DFT results

ordered Hf₀.₅Zr₀.₅O₂ in Pc, vacancy–Si defect pair (v_O–Si_Hf), O site, CN = 2 Hf + 1 Zr, ⟨d⟩ = 2.11 Å, M = 1 μB (q = +1) and 0 μB (q = 0), metastable geometry for q = +1
functional: HSE06
remark: it has rearranged away from the named sites; one charge is never the lowest (negative U); the host also self-traps holes; such barriers missed their lab check, and real ones can be far lower
classical barrier for hole capture at charge state 0 (configuration-coordinate diagram): 0.42 eV
Marcus activation energy for hole capture by the defect in charge state 0: 0.28 eV

anatase (titanium(IV) oxide), N substitutional on O, net magnetization 1 μB (q = +2), 0 μB (q = +1), metastable geometry for q = +2
functional: HISS
remark: one charge is never the lowest (negative U); such barriers missed their lab check, and real ones can be far lower
classical electron-capture energy barrier from the crossing of the configuration-coordinate curves, initial charge +2: 0.00 eV
activation barrier for capture of an electron at charge +2, Marcus model: 0.00 eV

β-trisilicon tetranitride, C–B defect pair (C_Si–B_Si), total magnetic moment 1 μB for q = -2 and 0 μB for q = -3
functional: HISS
remark: the pair isn't bound at some charges; one vibration describes it poorly; from an extrapolated curve; such barriers missed their lab check, and real ones can be far lower
classical barrier for hole capture at charge state -3 (configuration-coordinate diagram): 2.10 eV

4H-SiC in P63mc, Al on C's site, on the quasi-cubic site of C, net spin 1 μB at charge +2 and 2 μB at charge +1, in a metastable form at charge +1
functional: DD-r²SCAN
remark: the same atoms are lower as another defect; the spin is unsure; such barriers missed their lab check, and real ones can be far lower
classical electron-capture energy barrier from the crossing of the configuration-coordinate curves, initial charge +2: 2.08 eV
activation barrier for capture of an electron at charge +2, Marcus model: 0.67 eV

hexagonal lanthanum sesquioxide, Cu substitutional on La, total magnetic moment 1 μB for q = +1 and 0 μB for q = 0
functional: HSE06
remark: it has rearranged away from the named sites; the same atoms are lower as another defect; the host also self-traps holes; from an extrapolated curve; such barriers missed their lab check, and real ones can be far lower
classical barrier for hole capture at charge state 0 (configuration-coordinate diagram): 0.03 eV
Marcus activation energy for hole capture by the defect in charge state 0: 0.04 eV

alpha-Al2O3 in R-3c, Ge on Al's site next to a vacancy of O, net spin 0 μB at charge +3 and 1 μB at charge +2, in a metastable form at charge +3
functional: HSE06
remark: one charge is never the lowest (negative U); the pair isn't bound at some charges; such barriers missed their lab check, and real ones can be far lower
classical barrier for hole capture at charge state +2 (configuration-coordinate diagram): 0.07 eV
Marcus activation energy for hole capture by the defect in charge state +2: 0.05 eV

diamond cubic Si in Fd-3m, N on Si's site next to interstitial O, net spin 1 μB at charge 0 and 0 μB at charge -1
functional: DD-r²SCAN
remark: such barriers missed their lab check, and real ones can be far lower
classical electron-capture energy barrier from the crossing of the configuration-coordinate curves, initial charge 0: 0.00 eV
activation barrier for capture of an electron at charge 0, Marcus model: 0.00 eV
Marcus activation energy for hole capture by the defect in charge state -1: 0.63 eV

zinc-blende Si₀.₅Ge₀.₅, vacancy–P defect pair (v_Si–P_Ge), ordered compound, not a random alloy, M_tot(q = -1) = 2 μB, M_tot(q = -2) = 1 μB
functional: HSE06
remark: the spin is unsure; from an extrapolated curve; such barriers missed their lab check, and real ones can be far lower
classical electron-capture energy barrier from the crossing of the configuration-coordinate curves, initial charge -1: 0.01 eV
classical barrier for hole capture at charge state -2 (configuration-coordinate diagram): 1.24 eV